Computed values

Formula	Space group	Method	Result
intermetallic Ti₂AgAl₃	P3m1, No. 156	DFT (PBEsol)	DOS within ~0.2 eV of EF 0.723 states/eV per atom; arithmetic mean of the Voigt and Reuss shear moduli 36.67 GPa; polycrystalline Young's modulus (Hill) 98.51 GPa; elastic stiffness constant C11 150.4 GPa; elastic stiffness constant C12 88.87 GPa; elastic stiffness constant C13 59.33 GPa
C₅CrMoSi₃	R3m, No. 160	HSE12s	DOS within ~0.2 eV of EF 0.102 states/eV per atom; spin polarization around the Fermi energy 18.29 %; largest local magnetic moment (spin contribution) 2.299 μB